Computed values

cubic KTO, point defect Sn_Ta, 1 out of 8 by DFT (PBEsol) => calculated widest gap near the Fermi level 2.172 eV, calculated gap between filled and empty levels 0.000 eV; vs observed: KTaO3 (Pm-3m): band gap = 3.5 eV (n-type)
BaP3 in C2/m, point defect As_P (3-fold site), 1 out of 24 by AM05 => calculated widest gap near the Fermi level 0.467 eV, calculated gap between filled and empty levels 0.467 eV
CHfN2Nb2 in I4mm, point defect F_C, 1 out of 5 by PET-MAD-S 1.6 (machine-learned potential) => substitution energy -1.34 eV
BeCd3S4 in P-43m, point defect Bi_S, 1 out of 16 by r2SCAN meta-GGA => net spin moment of the cell 1 μB, largest spin moment on one atom 0.198 μB
W2S3Te in C2/m by GLLB-SC => calculated band gap 1.08 eV
Zr4N5 in C2/m, (001) surface, 20.4 Å film by HSE06 hybrid DFT => calculated band gap 0.00 eV
IrB3 in P-6m2, (11-20) surface, 4.4 Å film by PET-OMAD-S (machine-learned potential) => surface energy 2.30 J/m2
Co2Fe5Mn in Cmm2 by DFT (PBEsol) => density of states within about 0.2 eV of the Fermi level 1.143 states/eV per atom, spin polarisation near the Fermi level -7.76 %, largest spin moment on one atom 2.434 μB